Formula	Space group	Theory	Elastic shear modulus [GPa]	Tensile modulus [GPa]
CaIn4	C2/m, no. 12	r2SCAN+rVV10	20	53
wurtz-kesterite Li2ZnGeSe4	-	r²SCAN	18	46
ScAsS3	P2_1/m, no. 11	r2SCAN+D4	20	50
Sr2Zr7O16	R-3, no. 148	r2SCAN+rVV10	94	242
MgHgZn2S4	I-4	r²SCAN	25	67
ZnAl10O16	R3m	r²SCAN	115	292
ordered In0.75Ga0.25Sb	I-42m, no. 121	r2SCAN+rVV10	25	64
Li3Ni4Ge2	P-3m1, no. 164	r²SCAN	60	153
Nd4GaTe3	P2/c	r2SCAN+rVV10	34	86
Pd5Au2Sn	I4/mmm, no. 139	r2SCAN+rVV10	52	142
BaGa3Sn	I4mm, no. 107	r2SCAN+rVV10	25	66
Hf2Zr2O	C2/m, no. 12	GGA-PBEsol	66	171